Calculated properties

At the DFT-PBEsol level, Si2GeO6 (space group C222) (at 7.5 GPa) shows a lattice constant a of 5.052 Å, a lattice constant b of 8.708 Å, a lattice constant c of 5.637 Å, a density of 3.011 g/cm³, a mean distance to the nearest neighbour of 1.612 Å and a shortest distance from O to its first shell of neighbours of 1.594 Å.